compound  space group  case  theory  remark  result
WSi2  I4/mmm  free-standing 0.78 nm thick (001) film, 6 atomic layers, both faces Si-terminated and cut 1.29 Å above the next W layer, 300 K, current along [010]  PBEsol + non-self-consistent spin-orbit coupling on rescaled r2SCAN geometries  not checked against measurements  ballistic conductance per width (Fermi level shifted by -0.2 eV) 5.91 G₀/nm; ballistic conductance per width (Fermi level shifted by -0.1 eV) 4.72 G₀/nm; ballistic conductance per width (Fermi level shifted by +0.1 eV) 7.02 G₀/nm; ballistic conductance per width (Fermi level shifted by +0.2 eV) 7.04 G₀/nm
α-cristobalite SiO₂(101) surface with 4.9 single silanol groups per nm²  -  Ru atom (in a molecule with no bond to the surface; bonded to 10 C) of intact adsorbed (benzene)(1,3-cyclohexadiene)ruthenium, surface coverage 0.61 nm⁻²  r2SCAN+rVV10  -  shortest bond length Ru-C 2.13 Å; longest bond length Ru-C 2.26 Å; height above the adsorbate-free surface's top heavy atom 2.4 Å
bare Mo(110)  -  surface Mo atom (bonded to 10 Mo, and to W of the adsorbate; level with the adsorbate-free surface's top heavy atom; one of 2 alike) beside the adsorbed product of the step WF4* → WF3* + F* (earlier: WF6 dissociates at its bond to F, then the fragment gives F to the face), coverage 0.89 per nm²  r2SCAN+rVV10  the product may have lower forms  shortest bond length Mo-Mo 2.66 Å; longest bond length Mo-Mo 3.22 Å; bond length Mo-W (to the adsorbate) 2.55 Å
HfO2  P21/c  baddeleyite structure, axes a < b < c, β = 100°, in tension along [101], other stresses relaxed  DFT-r2SCAN  -  true tensile stress (at 6.2% tensile strain) 9.23 GPa; true tensile stress (at 7.5% tensile strain) 7.02 GPa
isolated Mo atom on substrate-free 1T-PtSe₂ single layer with a cross-layer Se vacancy pair on nearest-neighbour top and bottom sites  -  adsorption configuration, supercell of 46 atoms excluding the adatom  r2SCAN+rVV10  -  highest filled level relative to the vacuum (on the atom's side) -5.40 eV; lowest empty level relative to the vacuum (on the atom's side) -4.78 eV
amorphous Si₃N₄, surface groups: 4.3 NH₂/nm² + 4.3 NH/nm²  -  reaction N-[C3H7Cl2Si]* + HfCp(NMe2)3 → N-Hf(C5H5)(NMe2)2* + [C3H7Cl2Si]NMe2 (HfCp(NMe2)3 = (cyclopentadienyl)tris(dimethylamido)hafnium) at a full inhibitor layer of trichloro(propyl)silane (bound by Si(nPr)Cl3 + H* → SiC3H7Cl2* + HCl; 2.6 per nm²), lateral cell area 1.16 nm², under 10 Pa of gas  transition-state theory on r2SCAN+rVV10  not checked against measurements; from a constrained structure, not a true saddle; its edge-sharing tetrahedra may be unusually reactive; one patch of a glass that a learned potential made; the final products' energy is unknown; the slab has a lower form; with estimated vibrations  log10 of the net rate per site in s⁻¹, ignoring competing reactions (150 °C) -81.8; log10 of the net rate per site in s⁻¹, ignoring competing reactions (250 °C) -67.0; log10 of the net rate per site in s⁻¹, ignoring competing reactions (350 °C) -56.9
gaseous BH3(OMe2)  -  name: (dimethyl ether)trihydridoboron  ωB97X-D3(BJ)  -  Hirshfeld charge on the B atom -0.05 e; Hirshfeld charge on each lone H on the central B -0.10 e; Hirshfeld charge on the dimethyl ether ligand 0.36 e
clean (0001) surface of ruthenium  -  Ga atom (in C2H5Ga; bonded to C, and to 3 Ru of the surface) of reacted GaEt3 (split into C2H5Ga (on Ru) and 2 × C2H5 (on Ru)), surface coverage 0.99 nm⁻²  r2SCAN ΔSCF on r2SCAN+rVV10 geometries  not checked against measurements; other products may be lower  core-level Ga 2p3/2 binding-energy shift (relative to Ga bonded to 3 C in gaseous GaEt3, after adding the adsorbate-free surface's work function) -1.79 eV; initial-state part of the Ga 2p3/2 shift (relative to Ga bonded to 3 C in gaseous GaEt3, after adding the adsorbate-free surface's work function) 1.39 eV; final-state (screening) part of the Ga 2p3/2 shift (relative to Ga bonded to 3 C in gaseous GaEt3, after adding the adsorbate-free surface's work function) -3.18 eV
SnO₂ (tetragonal, P42/mnm) with 4.17% Mo occupancy of the Sn site (1.1×10²¹ cm⁻³)  -  neutral dopants in a periodic supercell, undoped r2SCAN lattice parameters, without SOC  TASK on r2SCAN geometries  not checked against measurements  calculated mean energy of the second-lowest majority-spin impurity band in the gap (above the valence band edge) 2.53 eV; calculated bottom of the second-lowest majority-spin impurity band in the gap (above the valence band edge) 2.50 eV; calculated top of the second-lowest majority-spin impurity band in the gap (above the valence band edge) 2.55 eV; filling of the second-lowest majority-spin impurity band in the gap 100 %; share on Mo of the second-lowest majority-spin impurity band in the gap 72 %; share on Mo's neighbors of the second-lowest majority-spin impurity band in the gap 19 %
process Ti(NH)F(a) → Ti(HF)N(a) at the N/Ti-terminated TiN(100) surface  -  -  RPBE//rev-vdW-DF2  probably too high; no saddle, and the path may rise further; a reactant or product has no intact minimum  energy of the proposed path's top above the adsorbed reactant 2.57 eV
an O vacancy with added S near the interface of amorphous SiO2 on amorphous InGaZnO4 (model 2)  -  2.3 Å into the amorphous InGaZnO4 from interface 1  HISS  one site in one model; a metastable level in HSE06; the glass itself may hold the carrier; the same calculation in HSE06 missed its lab check  transition level above valence band of amorphous InGaZnO4 (+1/0) 0.75 eV
gas-phase reaction GeCl3(OiPr) → GeCl2(OiPr) + Cl  -  -  a collision-limit estimate on CCSD(T)//PBE0-D3(BJ)  not checked against measurements  log10 of an upper bound on the high-pressure rate constant in s⁻¹ (200 °C) -24.5; log10 of an upper bound on the high-pressure rate constant in s⁻¹ (300 °C) -17.2; log10 of an upper bound on the high-pressure rate constant in s⁻¹ (400 °C) -12.1
W native oxide, modeled as a-WO₃ with 4.1 OH/nm²  -  MoF6 adsorbed, 1.46 nm² of surface per supercell  transition-state theory on r2SCAN+rVV10  not checked against measurements; one patch of a glass that a learned potential made  Arrhenius activation energy of molecular desorption (250 °C) 0.41 eV; log10 of the prefactor of molecular desorption in s⁻¹ (250 °C) 15.2; log10 of the rate constant of molecular desorption in s⁻¹ (150 °C) 10.3; log10 of the rate constant of molecular desorption in s⁻¹ (250 °C) 11.3; log10 of the rate constant of molecular desorption in s⁻¹ (350 °C) 11.9; log10 of the rate constant of molecular desorption in s⁻¹ (450 °C) 12.3
amorphous InGaZnO4 (cooled at 3 K/ps)  -  In atom (bonded to 5 O; 2.69 Å from the defect) at interstitial H (charge +1; as a hydroxyl; nearest metals In at 2.5 Å, In at 2.7 Å, In at 2.7 Å, Zn at 2.7 Å and Ga at 2.7 Å)  DFT-r2SCAN  such values missed their lab check, which had only other elements; a learned potential made the glass  quadrupole coupling C_Q of ¹¹⁵In 369 MHz; field-gradient asymmetry η 0.80
gas-phase reaction Nb(SiMe3)Cl4 → NbCl4 + SiMe3  -  -  ωB97M-V//PBE0-D3(BJ)  not checked against measurements  bond dissociation enthalpy at 298 K 155.6 kJ/mol; Gibbs energy of reaction at 298 K and 1 bar 103 kJ/mol; Gibbs energy of reaction at 500 K and 1 bar 66 kJ/mol; Gibbs energy of reaction at 700 K and 1 bar 31 kJ/mol
gaseous RhCp(CO)(PMe3)  -  name: carbonyl(cyclopentadienyl)(trimethylphosphine)rhodium  ωB97M-V//ωB97X-D3(BJ)  the ion is at best metastable  share of the extra electron's orbital in the relaxed anion that lies outside the free atoms' occupied shells 6 %; root-mean-square radius of the extra electron's orbital in the relaxed anion 2.3 Å